First-principles data

Er3Al5O12 (Ia-3d) by HSEsol -> energy of formation -3.54 eV/atom
K3B6O10Br (R3m) by r²SCAN+D4 -> energy of formation -2.55 eV/atom
Ba2In2Se5 (Pbca) by DFT (r2SCAN) -> energy of formation -1.52 eV/atom
YNiAl (P-62m) by hybrid DFT (HSE06) -> energy of formation -0.62 eV/atom
TaFe2 (P63/mmc) by rVV10 -> energy of formation -0.23 eV/atom; vs measured: formation enthalpy -13.8 kcal/mol (298 K)
EuMg2Sb2 (P-3m1) by r²SCANh -> energy of formation -0.96 eV/atom
La3Si2 (P4/mbm) by rVV10 -> energy of formation -0.58 eV/atom
tetragonal thallium indium diselenide by rVV10 -> energy of formation -0.51 eV/atom